Calculated properties

anatase (TiO2), Co_Ti, net spin 2 μB at charge +1 and 1 μB at charge 0 by HSE06 (remark: the same atoms are lower as another defect; the carrier changes its orbital on the way; from an extrapolated curve; such barriers missed their lab check, and real ones can be far lower) -> classical thermal barrier for electron capture from the 1D configuration-coordinate model, starting charge state +1 0.47 eV, Eb (Marcus), electron capture, q = +1 0.58 eV
borophosphosilicate glass (Si28B6P4O75, B:P:Si = 3:2:14), reaction Si-O + H2S → Si-SH + H-O of one molecule with one Si-O bond, at one 1.61 Å bond picked as typical, with the attacked Si bonded to 4 O, and the leaving O to 2 Si at an angle of 150° to the bond by rev-vdW-DF2 on r2SCAN+rVV10 geometries (remark: barely checked against measurements; the glass is a bond-switching model; probably about 0.2 eV too low, to judge by coupled cluster on molecules) -> reaction barrier measured from the free molecule and the empty glass 2.17 eV, barrier to reaction from the molecule's energetically most favourable state beside the bond 2.46 eV
4H-SiC, S_C-S_C complex, 4H polytype, charge +1, spin 1/2, on the hexagonal site of C and the quasi-cubic site of C, about Cs symmetry, nucleus: Si with 4 C at 1.88 to 1.89 Å, 2.73 Å from the atom with the most spin, mean of 2 alike by HSE06 -> spin density integrated over the atom's Voronoi cell 0.054 electrons, Ns↑ − Ns↓ in the atom's PAW sphere 0.003 electrons, integrated p spin density inside the atomic PAW sphere 0.004 electrons, d-projected spin magnetization within the atom's PAW sphere 0.011 electrons
(1-100) GaN capped with SiO2, Ga atom (bonded to 3 N at 1.97 to 2.07 Å and 1 Ga at 2.65 Å; 1.9 Å from the defect's centre; 4.5 Å into the GaN from the interface) (the higher in binding energy of 2 such) at an N vacancy (charge -1; 3.4 Å into the GaN from the interface) in a stack by r2SCAN ΔSCF on HSE06 geometries (remark: atoms' shifts narrowly missed their lab check; one small model of the interface) -> Ga 2p chemical shift relative to the same atom in the absence of the defect -0.94 eV
amorphous InGaZnO_x (In/Ga/Zn molar ratio 1/2/1), O atom (bonded to 1 In, 2 Ga and 1 Zn at 1.88 to 2.46 Å), defect-free, quenched sample 5 by r2SCAN (remark: such values missed their lab check; a learned potential made the glass) -> C_Q(¹⁷O) -2.15 MHz, quadrupole asymmetry parameter η 0.31
O-vacancy defect near the interface between GeO2 and Ge(111), 0.6 Å into the amorphous GeO2 from interface 1, at a site bonded to 2 Ge, Fermi level at the VBM of Ge, against O2 molecules by HISS (remark: one site in one model; not checked against measurements) -> formation energy of the +1 charge state 4.23 eV, formation energy of the 0 charge state 3.03 eV, formation energy of the -1 charge state 4.39 eV, formation energy of the -2 charge state 5.81 eV
splitting of CH3OH* into CH3* and OH* on the (0001) face of ruthenium with preadsorbed chlorine at 5.9 × 10¹⁴ cm⁻², 1.02 nm² cell by rev-vdW-DF2 -> length of the breaking C-O bond in the transition state 2.09 angstrom, magnitude of the imaginary frequency at the transition state in the rigid-slab approximation 478 1/cm, net Bader charge of the adsorbate at the transition state -0.19 e, zero-point energy correction to the forward activation energy -0.14 eV
antipolar Pbca phase of Hf0.5Zr0.5O2 with Ho substituted on 18.8% of the cation sites and 4.69% of the O sites vacant for charge compensation, stress-free, one quasi-random Hf13Zr13Ho6O61 cell by LDA (remark: not checked against measurements; the antipolar phase is strongly distorted; a more distorted form of the stress-free antipolar phase is lower) -> short lattice constant of the pseudocubic cell 5.050 angstrom, intermediate edge length of the pseudocubic cell 5.092 angstrom, longest edge of the pseudocubic cell 5.167 angstrom